First-principles data

formula & space group & theory & ΔH$_{f}$ [eV atom⁻¹] \\
\hline
trigonal InGa$_{3}$Al$_{2}$P$_{6}$ & P3m1 & r²SCAN & -0.5 \\